DFT results

Task: estimate the r²SCAN+rVV10 result for a hexagonal wurtzite Al0.67Sc0.33N(0001) slab between the N-terminated (111) surfaces of two HfN electrodes shorted together (8 cation layers thick, ordered alloy with minority cations in zigzag chains, rock-salt HfN strained to match the film, abrupt interfaces, single domain) (remark: not checked against measurements; an electrode reconstructed).
Answer: polarization along the film normal for the mid-film geometry at zero electric field, with respect to the layered hexagonal structure 101.4 μC cm⁻², electric flux density at the center of the film 99.0 μC cm⁻² and out-of-plane strain ε_33 at the film's midplane (reference: bulk at the same in-plane lattice) -0.5 %

Task: estimate the PBEsol result for the band of the antisymmetric C-H stretch of CH3 bonded to N (the higher in wavenumber of 2 such; one mode per cell) at the reacting site before the step O-H* + O-SiMe2(NMe2)* → (O)2SiMe2* + HNMe2 (earlier: SiMe2(NMe2)2 binds at O-H and loses NMe2 as HNMe2) on amorphous SiO2 with 4.1 OH per nm² (1.5 nm² cell) (remark: such values missed their lab check in r2SCAN+rVV10; one small patch, and a learned potential made the glass).
Answer: ν̃_harm 3040 cm-1

Q: What does detailed balance with unit sticking on rev-vdW-DF2 give for TiCl4/TiSi(210) (Si termination, lattice parameters b < c < a) (remark: this method missed its lab check on binding energies)?
A: The desorption rate constant at 200 °C, log10(k/s⁻¹) is -7.5, the desorption rate constant at 300 °C, log10(k/s⁻¹) is -3.2 and the desorption rate constant at 400 °C, log10(k/s⁻¹) is -0.2.

Q: What does RPBE on r²SCAN+rVV10 geometries give for a RuAl/Hf0.5Zr0.5O2/RuAl capacitor (polar Pca2_1 (001) film, (110) electrodes, short-circuited) (idealized single-domain stack with sharp interfaces, ordered alloy film of 8 cation planes, its in-plane lattice imposed on RuAl (CsCl prototype), polarization taken as the change from cubic fluorite) (remark: not checked against measurements)?
A: The out-of-plane electric field E_z inside the film (negative if antiparallel to P) is -0.6 MV/cm.